Rb2PbAs2 (space group #72) by r2SCAN meta-GGA → average electron effective mass 0.19 m₀
TaTi5C3 (space group #157) by DFT (PBEsol) → lowest zone-center optical phonon frequency (negative if imaginary) 172.3 cm-1
ReFe4 (space group #139) by r2SCAN meta-GGA → D_calc 11.18 g/cm³, avg. NN distance r_NN 2.491 Å, unit-cell parameter a 2.885 Å, cell length c 14.62 Å, ⟨d⟩ from the Re site to its 8 NNs 2.556 Å
TaNb6In (space group Pm-3) by DFT (PBEsol) → room-temperature resistivity 64.1 μΩ cm
Fe4Al3 (space group #139), uniaxial strain ∥ [001]: +4.5% by PET-OMat-S (machine-learned potential) → strain energy E_s 5.687 meV per atom, σ_uniaxial (tensile > 0) 3.327 GPa
BaRaTe6 (space group #81) by PET-MAD-S 1.6 (machine-learned potential) → compression modulus 24 GPa
ordered Sr0.5Ca0.5O (space group #166) by HSE06 hybrid DFT → calculated energy gap 4.93 eV
SrAg2GaGe (space group #107) by DFT (PBEsol) → density of states within about 0.2 eV of the Fermi energy 0.405 states/eV per atom, polycrystalline shear modulus in the Voigt-Reuss-Hill approximation 30.88 GPa, polycrystalline Young's modulus (Hill) 80.75 GPa, C11 120.6 GPa, C12 23.51 GPa, C13 58.49 GPa
GaAlB2N4 (space group Pm), +1.5% biaxial strain in the (010) plane by r2SCAN meta-GGA → calculated minimum direct energy gap 4.200 eV
MgY3N (space group Pm-3m), +3% biaxial strain in the (001) plane by optB86b-vdW (remark: doubtful: the average over energy may be far from the value at the Fermi level itself, and can even change the other way) → density of states within about 0.2 eV of the Fermi energy 0.940 states/eV per atom
D03 Mg3Y (space group Fm-3m) by HSEsol → calculated energy gap 0.00 eV
33R-SiC, (0001)-plane biaxial strain: -1.5% by r2SCAN meta-GGA → total (electronic + ionic) dielectric constant 9.8; vs measured: unstrained SiC (4H, P63mc): static permittivity 9.8 (300 K)
ZrV2B6 (space group #191), with the lattice vectors of NbV2B6 by HSE06 hybrid DFT → calculated energy gap 0.00 eV
Ti6PdPt (space group #200) by DFT (PBEsol) → speed of sound (longitudinal, polycrystalline) 5.452 km/s, transverse wave speed c_T in a polycrystalline solid 2.643 km/s, Debye temperature Θ_D from the average sound velocity 354.5 K
Sr3Co2O6 (space group #139) by PET-OMat-S (machine-learned potential) → polycrystalline shear modulus in the Voigt-Reuss-Hill approximation 42.32 GPa, polycrystalline Young's modulus (Hill) 108.5 GPa, C11 101.3 GPa, C12 68.05 GPa, C13 62.00 GPa, C33 176.9 GPa
PdPtSn2S8 (space group P-1), +1.2% biaxial strain in the (100) plane by rev-vdW-DF2 → calculated energy gap 0.33 eV
Sc2AgGa (space group #225) by DFT-LDA → density of states within about 0.2 eV of the Fermi energy 0.880 states/eV per atom, Fermi-surface average of v_F 2.420 10⁵ m/s
Sc3AlN4 (space group Pm-3m), at 4 GPa by r2SCAN meta-GGA → atomic volume 10.6 Å³/atom
EuAgBi (space group #186) by SevenNet-0 (machine-learned potential) (remark: without LO-TO splitting) → highest optical phonon frequency at Γ 101 cm-1
InAl5PAs5 (space group #25) by r2SCAN meta-GGA → longest P–X distance (X = first-shell neighbor) 2.543 Å
In2Ge2Te7 (space group #227) by SCAN → density of states within about 0.4 eV of the Fermi energy 0.809 states/eV per atom
ZnTlAlSe2STe (space group #1) by DFT (PBEsol) → average electron effective mass 0.11 m₀
GaAl3BAs5 (space group #160), (0001)-plane biaxial strain: -0.75% by DFT (PBEsol) → atomic volume 20.8 Å³/atom
Cu2GeS2Se (space group #44), (001)-plane biaxial strain: +1% by DFT (PBEsol) → calculated energy gap 0.00 eV
ScSnTe (space group #129), pressurized to 4 GPa by DFT-LDA → atomic volume 22.3 Å³/atom
Mg4Te7O (space group #146) by DFT-LDA → atomic volume 25.4 Å³/atom
Pb2Sn2SeTe3 (space group R3m), +1% biaxial strain in the (0001) plane, other dimensions held by r2SCAN+SOC → calculated minimum direct energy gap 0.463 eV
BaZnGe (space group #129) by SG4 → density of states within about 0.4 eV of the Fermi energy 0.208 states/eV per atom, highest Gamma-point phonon wavenumber of the calculated cell 181.4 cm-1
Si2Se3 (space group #166) by rVV10 (remark: without LO-TO splitting) → highest optical phonon frequency at Γ 373 cm-1
CaAsO2Cl (space group #11) by HSE06 hybrid DFT → calculated minimum direct energy gap 5.425 eV
cotunnite HfO2 (space group #62), uniaxial strain ∥ [010]: -1% by HSE06 hybrid DFT → calculated energy gap 4.86 eV; vs measured: unstrained HfO2 (phase not stated): band gap 5.68 eV (approximate value)
ScPdCoIn (space group F-43m) by r2SCAN meta-GGA → magnetic moment per atom 0.30 μB/atom